Computed values

| Compound | Symmetry | Case | Method | Remark | Result |
|---|---|---|---|---|---|
| step in which adsorbed CH2NCHC(CH2)O and adsorbed O react to give adsorbed CH2C(O)CHNCH and adsorbed OH on Cu(111) | - | - | optB88-vdW//rev-vdW-DF2 | the same calculation in rev-vdW-DF2 missed its lab check | Ea relative to separately adsorbed reactants 1.13 eV |
| isolated La⁰–Os⁰ atom pair | - | lowest-lying state found, measured from the free-atom dissociation limit | scalar-relativistic CCSD(T) | not checked against measurements; lacks spin-orbit coupling, which matters here | E_int at R = 1.8 Å -0.374 eV; E_int at R = 2 Å -4.034 eV |
| gas-phase dissociation AlH2(OtBu) → AlH(OtBu) + H | - | - | CCSD(T)//ωB97X-D3(BJ) | not checked against measurements | bond dissociation energy D_0 3.60 eV |
| H-covered diamond(111) | - | reaction H* + H* → H2(g) (recombinative desorption) at two neighbouring top atoms (C-H and C-H), 0.88 nm² cell | r2SCAN+rVV10 | its k-points omit Γ, so the gap may be too wide | top of the slab's occupied states referenced to vacuum before the step -3.99 eV; vacuum-referenced LUMO level of the slab prior to the reaction -0.60 eV; E_HOMO − E_vac of the slab after the reaction step with any gaseous product removed -4.00 eV |
| the gas-phase ligand exchange Nb(CH3)3Cl2 + Al(CH3)3 → Nb(CH3)4Cl + Al(CH3)2Cl | - | - | collision-limit rate theory on ωB97M-V//ωB97X-D3(BJ) | not checked against measurements; no saddle was found, and the real rate may be far lower; a second search found a slower path, over a saddle | log10 of an upper bound on the fraction of collisions that lead to reaction at 100 °C in the high-pressure limit -2.0; log10 of an upper bound on the fraction of collisions that lead to reaction at 200 °C in the high-pressure limit -1.5; log10 of an upper bound on the fraction of collisions that lead to reaction at 300 °C in the high-pressure limit -1.2; log10 of an upper bound on the fraction of collisions that lead to reaction at 400 °C in the high-pressure limit -1.0 |
| methylated amorphous SiO2 (a model of SiOCH), with 2.8 Si-CH3 and 1.4 OH per nm² | - | tricarbonyl(trimethylenemethane)ruthenium adsorbed on a full inhibitor layer of butyl(dimethylamino)dimethylsilane (bound by SiMe2(nBu)(NMe2) + H* → SiC6H15* + C2H7N; 0.7 per nm²), 1.45 nm² cell, gas at 10 Pa | transition-state theory on ωB97M-V//r2SCAN+rVV10 | not checked against measurements; one patch of a glass that a learned potential made; the slab may have a lower form; with estimated vibrations | log10 θeq of the intact molecule at 250 °C, neglecting reactions -7.8 |
| aqueous reaction of H3PO4 with Zr(OH)3-NHZr(OH)3 (a model cluster for the oxidised surface of zirconium nitride) that breaks the Zr–N bond | - | plus 3 explicit H2O, etchant conc. 1 M, route beginning with attachment of the incoming group to the metal | r2SCAN-D4/SMD//B3LYP-D4 | this method missed its lab check; rough, as its top isn't a saddle; the metal has fewer neighbors than in many solids, so may react far more easily than its film; the metal may hold too few waters; ωB97M-V's barriers on metals are below measured ones; forms with a further bridge, which can be much lower, were left out | Gibbs free energy of activation ΔG‡ at 25 °C for the greatest climb from the reactants or any previously reached minimum 61.2 kJ mol⁻¹; log10 of the per-bond transition state theory rate in s⁻¹ at 25 °C in 1 M etchant 2.1 |
| m-hafnium oxide | - | H(i) center, spin-1/2 center with charge 0 and roughly C1 symmetry | DD-PBE0 on HSE06 geometries | this charge is never the stable one | total hydrogen spin population 0.60 electrons; total hafnium spin population 0.06 electrons; total oxygen spin population 0.34 electrons |
| gaseous CF3CF2CF2CF | - | - | ωB97M-V//ωB97X-D3(BJ) | not checked against measurements | adiabatic EA 2.08 eV |
| the gas-phase reaction InH2(OH) → InH + H2O | - | - | PBE0-D3(BJ) | - | absolute value of the TS imaginary frequency 1324 cm^-1; RTS(In-H) for bond breaking 1.758 Å; RTS(In-O) for bond breaking 2.187 Å; forming O-H bond length in the transition state 1.522 Å |
| 4H-silicon carbide | P63mc | Cd(Si) center, at the h site of Si, total magnetic moment 1 μ_B for q = -1 and 0 μ_B for q = -2 | DD-r2SCAN | - | generalised configuration coordinate offset ΔQ between the -1 and -2 charge states 0.78 amu^½ Å; largest atom displacement on changing charge state, -1/-2 0.06 Å |
| an O vacancy near the interface of amorphous SiO2 on amorphous InGaZnO4 | - | 1.5 Å into the amorphous SiO2 from interface 2, at a site bonded to 2 Si | HSE06 | one site in one model; shallow levels aren't counted; includes a wider rearrangement of the stack | equilibrium charge state over the entire bandgap of amorphous InGaZnO4 2 e |